Calculated properties

CaSnO3 (space group R-3), -3% biaxial strain in the (0001) plane by r²SCAN => strain energy 24.66 meV atom⁻¹, ⟨σ∥⟩ (tension positive) -9.699 GPa
monoclinic C3ClN (space group P2_1/m, #11) by HSE06+D3 => V/N 19.1 Å^3/atom
cubic PtZn7 (space group Fm-3m, #225), +0.5% (110) biaxial strain by r²SCAN (remark: doubtful: the k-mesh, or the interpolation on it, may be too coarse) => density 9.616 g/cm3, nearest-neighbor distance averaged over all atoms 2.693 Å, distance from platinum to the closest atom in its first coordination shell 2.693 Å, lattice strain Δd/d0 of the (110) planes -0.487 %
YLuAu6 (space group Pmm2), +1.5% uniaxial strain along [001], other dimensions held by PET-OMat-S (machine-learned potential) => strain energy 2.306 meV atom⁻¹, stress along the uniaxial loading direction (positive for tension) 2.370 GPa
monoclinic ordered Mg0.25Cd0.25Zn0.5Te0.25Se0.75 (space group Pm, #6) by r²SCAN50 => calculated minimum vertical band gap 3.747 eV
cubic Cs6TeSO8F2 (space group F-43m, #216) by HSE06 => a 12.21 Å, density 4.097 g/cm3, nearest-neighbor distance averaged over all atoms 2.261 Å, distance from sulfur to the closest atom in its first coordination shell 1.478 Å, maximum first-shell bond length around sulfur 1.478 Å
tetragonal Zr2N (space group I4_1/amd, #141) by optB88-vdW => DOS within ~0.2 eV of EF 0.429 states/eV per atom
HfCo4Al5 (space group P4/mmm) by r²SCAN => DOS within ~0.2 eV of EF 0.363 states/eV per atom